Computed values

Compound & Functional & Remark & Allen-Feldman thermal conductivity at room temperature [W m⁻¹ K⁻¹] & Thermal diffusivity κ/(ρc) at room temperature [mm²/s] \\
\hline
In23.3Ga13.5Zn4.1O59.2 glass & r2SCAN+rVV10 & a learned potential made the glass; this method failed its lab check; its conductivities tend to be low & 0.768 & 0.305 \\
Ge5Sb2Te3 glass & r2SCAN+rVV10 & a learned potential made the glass; this method failed its lab check; its conductivities tend to be low & 0.178 & 0.132 \\
Zr16.7Te16.7O66.7 glass & r2SCAN+rVV10 & a learned potential made the glass; this method failed its lab check; its conductivities tend to be low & 0.655 & 0.301 \\
Bi27.8Ga9Pb4.1O59.2 glass & r2SCAN+rVV10 & a learned potential made the glass; this method failed its lab check; its conductivities tend to be low & 0.433 & 0.223 \\
SiC0.351 glass (2.487 g/cc) & r2SCAN+rVV10 & a learned potential made the glass; this method failed its lab check; its conductivities tend to be low & 0.806 & 0.438 \\
Ta22Te7.7O70.3 glass & r2SCAN+rVV10 & a learned potential made the glass; this method failed its lab check; its conductivities tend to be low & 0.596 & 0.281 \\
Si23.3Ge10O66.7 glass & r2SCAN+rVV10 & a learned potential made the glass; the cells have voids; this method failed its lab check; its conductivities tend to be low & 0.781 & 0.452 \\
Hf18.5Sr6.8Si6.4Zr3.9O64.4 glass & r2SCAN+rVV10 & a learned potential made the glass; this method failed its lab check; its conductivities tend to be low & 0.666 & 0.296 \\
GeSbSe glass (atomic ratio Ge:Sb:Se = 7:25:68) & r2SCAN+rVV10 & a learned potential made the glass; this method failed its lab check; its conductivities tend to be low & 0.149 & 0.114 \\
Hf19.7Ti13.7O66.7 glass & r2SCAN+rVV10 & a learned potential made the glass; this method failed its lab check; its conductivities tend to be low & 0.894 & 0.345 \\
amorphous Si55Al45 oxynitride with 31% N & r2SCAN+rVV10 & a learned potential made the glass; this method failed its lab check; its conductivities tend to be low & 1.23 & 0.568 \\
Al19.2Hf19.2O50.5N11.1 glass & r2SCAN+rVV10 & a learned potential made the glass; this method failed its lab check; its conductivities tend to be low & 0.838 & 0.342 \\
Zr17.1Ti12.3Bi4.8O65.9 glass & r2SCAN+rVV10 & a learned potential made the glass; this method failed its lab check; its conductivities tend to be low & 0.950 & 0.379 \\
C:H glass (78 at.% C and 22 at.% H, 2.332 g/cc) & r2SCAN+rVV10 & a learned potential made the glass; this method failed its lab check; its conductivities tend to be low & 1.55 & 0.832 \\
Al18.9Hf11Sc7.9O62.2 glass & r2SCAN+rVV10 & a learned potential made the glass; this method failed its lab check; its conductivities tend to be low & 1.03 & 0.410 \\
amorphous Sn64W20Al16 oxide & r2SCAN+rVV10 & a learned potential made the glass; this method failed its lab check; its conductivities tend to be low & 0.683 & 0.298 \\
InGeAsSe glass (atomic ratio In:Ge:As:Se = 20:25:6:49) & r2SCAN+rVV10 & a learned potential made the glass; this method failed its lab check; its conductivities tend to be low & 0.208 & 0.141 \\
GeTeS glass (atomic ratio Ge:Te:S = 19:74:7) & r2SCAN+rVV10 & a learned potential made the glass; this method failed its lab check; its conductivities tend to be low & 0.122 & 0.107 \\
AsS glass (atomic ratio As:S = 27:73) & r2SCAN+rVV10 & a learned potential made the glass; this method failed its lab check; its conductivities tend to be low & 0.175 & 0.125 \\
PTeSe8 glass & r2SCAN+rVV10 & a learned potential made the glass; this method failed its lab check; its conductivities tend to be low & 0.132 & 0.103 \\
SiBC:H glass (25 at.% Si, 58 at.% B, 8 at.% C and 9 at.% H, 1.872 g/cc) & r2SCAN+rVV10 & a learned potential made the glass; this method failed its lab check; its conductivities tend to be low & 0.667 & 0.363 \\
AsTeSe glass (atomic ratio As:Te:Se = 50:42:8) & r2SCAN+rVV10 & a learned potential made the glass; this method failed its lab check; its conductivities tend to be low & 0.135 & 0.105 \\
BCN:H glass (40 at.% B, 26 at.% C, 29 at.% N and 5 at.% H, 2.965 g/cc) & r2SCAN+rVV10 & a learned potential made the glass; the glass is under strong stress; this method failed its lab check; its conductivities tend to be low & 1.98 & 0.837 \\
a-Ta$_{0.63}$Ti$_{0.37}$O$_{2.315}$ & r2SCAN+rVV10 & a learned potential made the glass; this method failed its lab check; its conductivities tend to be low & 0.748 & 0.323 \\
Ta18.7Si11.5O69.8 glass & r2SCAN+rVV10 & a learned potential made the glass; this method failed its lab check; its conductivities tend to be low & 0.638 & 0.322 \\
amorphous Hf66Si34 oxide & r2SCAN+rVV10 & a learned potential made the glass; this method failed its lab check; its conductivities tend to be low & 0.655 & 0.291 \\
In28.6Mg8.2Sn4.1O59.2 glass & r2SCAN+rVV10 & a learned potential made the glass; this method failed its lab check; its conductivities tend to be low & 0.761 & 0.307 \\
amorphous Zr51Ta34Al15 oxide & r2SCAN+rVV10 & a learned potential made the glass; this method failed its lab check; its conductivities tend to be low & 0.864 & 0.363 \\
B:H glass (59 at.% B and 41 at.% H, 1.820 g/cc) & r2SCAN+rVV10 & a learned potential made the glass; the glass is under strong stress; this method failed its lab check; its conductivities tend to be low & 0.766 & 0.321 \\
amorphous Ti55Hf27Al18 oxide & r2SCAN+rVV10 & a learned potential made the glass; this method failed its lab check; its conductivities tend to be low & 1.02 & 0.390 \\
B23.1P8.3Ca6.5O62 glass & r2SCAN+rVV10 & a learned potential made the glass; this method failed its lab check; its conductivities tend to be low & 0.670 & 0.347 \\
amorphous Ge50Ga20S30 & r2SCAN+rVV10 & a learned potential made the glass; this method failed its lab check; its conductivities tend to be low & 0.339 & 0.201 \\